| Crystal | Case | Method | Remark | Result |
|---|---|---|---|---|
| hydroxylated α-cristobalite SiO2(101) (single silanols, 4.9 OH/nm²) | band of the Si-O stretch of OH bonded to Si (mixed with the bend of OH bonded to Si; motion of the slab's own bonds; 7 modes per cell) at the reacting site after the step O-MoOCl3* + NH3 → O-MoOCl2(NH2)* + HCl (earlier: MoOCl4 binds at O-H and loses Cl as HCl), cell area 1.6 nm² | r²SCAN+rVV10 | such values missed their lab check in r2SCAN+rVV10; the product may have lower forms | harmonic wavenumber (intensity-weighted mean) 910 cm-1; harmonic wavenumber with D in place of H 915 cm-1 |
| amorphous InGaZnO4 with 6.9 OH/nm² | gain peak (mostly the umbrella of CH3 bonded to Si) in the infrared difference spectrum (after less before, reacting groups only, field normal to the surface, 20 cm-1 line width) of the step O-H* + O-SiMe2(NMe2)* → (O)2SiMe2* + HNMe2 (earlier: SiMe2(NMe2)2 binds at O-H and loses NMe2 as HNMe2), cell area 1.2 nm² | r²SCAN+rVV10 | such values missed their lab check in r2SCAN+rVV10; one small patch, and a learned potential made the glass; the product may have lower forms | harmonic wavenumber 1243 cm-1 |